First-principles data

compound  case  method  remark  result
α-cristobalite SiO2(101) with 4.9 single silanols per nm²  etch step (*O)2SiF2 + H(g) → (*O)SiHF2 + *O• (H• breaking the Si-O back bond, from the Si side; once the site has reacted with 1 HF), 1.63 nm² cell  transition-state theory on rev-vdW-DF2//r2SCAN+rVV10  r2SCAN+rVV10 missed its lab check on barriers; semilocal DFT tends to lower or remove radicals' barriers  log10 of the reaction rate per free site (s⁻¹) from the gas at 1 Torr and 25 °C -26.2; log10 of the reaction rate per free site (s⁻¹) from the gas at 1 Torr and 250 °C -12.7; log10 of the reaction rate per free site (s⁻¹) from the gas at 1 Torr and 600 °C -5.6
pristine (110) facet of GaP  reaction AsH3(g) → AsH2* + H* (dissociative adsorption; AsH2 goes to the Ga atom and H to the P atom) at two bonded surface atoms (bare Ga and bare P), simulation cell of area 1.25 nm²  transition-state theory on r2SCAN+rVV10  this method missed its lab check on barriers  log10 of the reaction rate per free site (s⁻¹) from the gas phase at 1 Torr and 400 °C -0.1; log10 of the reaction rate per free site (s⁻¹) from the gas phase at 1 Torr and 550 °C 0.5; log10 of the reaction rate per free site (s⁻¹) from the gas phase at 1 Torr and 700 °C 0.9; log10(k/s⁻¹) from the adsorbed state at 400 °C 5.3; log10(k/s⁻¹) from the adsorbed state at 550 °C 6.7; log10(k/s⁻¹) from the adsorbed state at 700 °C 7.6
Si0.5Ge0.5(100)-(2×1), with one F on each dimer atom  etch step (*Ge)(*Si)SiF2 + HF(g) → (*Si)SiF3 + *GeH (HF breaking the Si-Ge back bond; once the site has reacted with 1 F2), at a site where one Si atom starts bonded to F at 1.59, F at 1.59, Si at 2.34, Ge at 2.38 Å, 1.22 nm² cell  transition-state theory on r2SCAN+rVV10  this method missed its lab check on barriers; one random arrangement of the alloy  log10 of the reaction rate per free site (s⁻¹) from the gas at 1 Torr and 25 °C -11.6; log10 of the reaction rate per free site (s⁻¹) from the gas at 1 Torr and 250 °C -5.7; log10 of the reaction rate per free site (s⁻¹) from the gas at 1 Torr and 600 °C -2.4; log10(k/s⁻¹) from the adsorbed state at 25 °C -10.1; log10(k/s⁻¹) from the adsorbed state at 250 °C -0.6; log10(k/s⁻¹) from the adsorbed state at 600 °C 4.4
(110) face of germanium capped with hydrogen atoms  reaction SiH2Cl2(g) + H* → SiH2Cl* + HCl(g) (exchange with a surface group; the two bonds swap partners) at a surface Ge atom, surface supercell of 1.36 nm²  transition-state theory on HSE06-D3(BJ)//r2SCAN+rVV10  not checked against measurements  log10 of the reaction rate per free site in s⁻¹ from the gas at 1 Torr and 300 °C -13.5; log10 of the reaction rate per free site in s⁻¹ from the gas at 1 Torr and 400 °C -11.2; log10 of the reaction rate per free site in s⁻¹ from the gas at 1 Torr and 500 °C -9.4; log10(k/s⁻¹) from the adsorbed state at 300 °C -5.7; log10(k/s⁻¹) from the adsorbed state at 400 °C -3.0; log10(k/s⁻¹) from the adsorbed state at 500 °C -1.0
Si(111) terminated with one F per outermost Si atom  etch step (*Si)3Si• + IF5(g) → (*Si)3SiF + IF4(g) (the dangling bond taking F from IF5), cell area 1.15 nm²  transition-state theory on rev-vdW-DF2//r2SCAN+rVV10  r2SCAN+rVV10 missed its lab check on barriers; semilocal DFT tends to lower or remove radicals' barriers  log10 of the reaction rate per free site (s⁻¹) from the gas at 1 Torr and 600 °C 3.8
(0001) surface of β-Si$_{3}$N$_{4}$ terminated by NH$_{2}$ (6.0 nm⁻²) and NH (6.0 nm⁻²)  etch step (*N)2(*NH)SiF + HF(g) → (*N)2SiF2···*NH2 (HF adding across the Si-N back bond (to *NH); biaxially strained by -2%), in-plane cell area of 1.44 nm²  transition-state theory on rev-vdW-DF2//r2SCAN+rVV10  r2SCAN+rVV10 missed its lab check on barriers; a lower path may exist  log10 of the reaction rate per free site in s⁻¹ from the gas phase at 1 Torr and 25 °C -10.8; log10 of the reaction rate per free site in s⁻¹ from the gas phase at 1 Torr and 250 °C -5.2; log10 of the reaction rate per free site in s⁻¹ from the gas phase at 1 Torr and 600 °C -2.2; log10(k/s⁻¹) for barrier crossing from the adsorbed state at 25 °C -8.4; log10(k/s⁻¹) for barrier crossing from the adsorbed state at 250 °C 0.2; log10(k/s⁻¹) for barrier crossing from the adsorbed state at 600 °C 4.7
Si(001) 2×1 surface, H-terminated away from the reaction site, with one C atom in the nearest top-layer site of the same kind not bonded to the reaction site  reaction SiHCl3(g) → SiHCl2* + Cl* (dissociative adsorption) at the two atoms of one dimer (bare Si and bare Si), surface supercell of 2.36 nm²  transition-state theory on HSE06-D3(BJ)//r2SCAN+rVV10  r2SCAN+rVV10 missed its lab check on barriers  log10 of the reaction rate per free site in s⁻¹ from the gas at 1 Torr and 400 °C 3.3; log10 of the reaction rate per free site in s⁻¹ from the gas at 1 Torr and 600 °C 2.9; log10 of the reaction rate per free site in s⁻¹ from the gas at 1 Torr and 800 °C 2.7; log10 of the reaction rate per free site in s⁻¹ from the gas at 1 Torr and 1000 °C 2.6; log10(k/s⁻¹) from the adsorbed state at 400 °C 10.0; log10(k/s⁻¹) from the adsorbed state at 600 °C 10.4
amorphous HfO$_{2}$ with 6.7 F/nm²  ligand transfer F* + AlCl(CH3)2 → CH3* + AlFCl(CH3), which hands CH3 to a top Hf atom (originally bonded to 5 F and 1 O), cell area 1.19 nm²  transition-state theory on RPBE//r2SCAN+rVV10  r2SCAN+rVV10 missed its lab check on barriers; one patch of a glass that a learned potential made; the barrier may be largely the molecule's release from another site; the products lie above the transition state; the surface is metastable, as it has a lower form  log10 of the reaction rate per free site (s⁻¹) from the gas at 1 Torr and 350 °C -6.0; log10(k/s⁻¹) from the adsorbed state at 150 °C -1.1; log10(k/s⁻¹) from the adsorbed state at 250 °C 1.4; log10(k/s⁻¹) from the adsorbed state at 350 °C 3.2